r2SCAN predicts that C on the N site (CN) in iron rhodium cobalt nitride (FeRhCo$_{2}$N) (space group P2/m) (1/6 substitution) has a N(E) within ~0.4 eV of E$_{F}$ of 0.669 states/eV per atom, a DOS spin polarization near E$_{F}$ of -65.09 %, a net spin magnetisation per cell of 45.14 μ_B and a maximum atom-resolved spin moment of 2.994 μ_B.
HSE06 gives Zr$_{6}$CO$_{2}$ (space group P-31m) a cell volume per atom of 16.1 Å3/atom.
WC predicts that a (10-10)-oriented surface of cobalt gallium germanide (Co$_{2}$Ga$_{2}$Ge) (space group P-3m1) (13.7 Å thin film) (remark: doubtful: it includes the strain energy of another functional's geometry) has a surface energy per unit area of 1.95 J m⁻².
r²SCAN+SOC predicts that a neutral Zn-on-Pt antisite (site 3 of 3) in Pt5PdZn2 (space group Pbam) (32-atom cell) has a N(E) within ~0.4 eV of E$_{F}$ of 0.720 states/eV per atom.
r2SCAN predicts that tungsten chromium boride (WCrB$_{2}$) (space group I4$_{1}$md) has a N(E) within ~0.2 eV of E$_{F}$ of 0.413 states/eV per atom.
PBEsol gives a (110)-oriented surface of Co-Pt-Ni-Al compound Co$_{2}$Pt$_{2}$NiAl (space group P4mm) (7.6 Å thin film) a N(E) within ~0.2 eV of E$_{F}$ of 1.184 states/eV per atom and a maximum atom-resolved spin moment of 2.039 μ_B.
vdW-DF gives NiC$_{4}$N$_{2}$H$_{8}$O$_{4}$ (space group C2/m) a maximum atom-resolved spin moment of 1.562 μ_B.
rVV10 gives a sheet of Ta2W2O11 (space group R-3m) (1 layer) a cleavage energy of 0.57 J m⁻².
r2SCAN predicts that the Co-Ru-Ni-Ga compound CoRuNiGa$_{3}$ (space group I4/mmm) (remark: doubtful: it includes the strain energy of another functional's geometry) has a formation enthalpy of -0.32 eV atom⁻¹.
HSEsol gives Sn$_{2}$GeSiO$_{8}$ (space group Imm2) a computed energy band gap of 3.71 eV.
LDA gives Ti on the Hf site (TiHf) in Ca-Hf-Ir compound CaHfIr (space group P4/nmm) (1/8 substitution) (remark: doubtful: it includes the strain energy of another functional's geometry) a substitution energy E$_{sub}$ of 0.26 eV.
MACE-MPA-0 (machine-learned potential) gives a (010)-oriented surface of Ca$_{2}$CrSbO$_{6}$ (space group P2$_{1}$/c) (11.0 Å thin film) a surface energy per unit area of 1.26 J m⁻².